With a test of r2SCAN+U+rVV10's magnetic order (no splitting calculated), we obtain for tetragonal CoSr2O2Br2 (I4/mmm, #139) a mean altermagnetic splitting in HSE06 of 0.000 eV. With DFT (PBE), we obtain for tetragonal InIr2Y2 (P4/mbm, #127) a magnetic moment of 0.00 μB per atom.